First-principles data

inverse spinel Zn2SnO4 [No. 91], Ti_i by r²SCAN (remark: this charge state isn't settled) -> closest titanium–oxygen distance, charge state +3 1.98 Å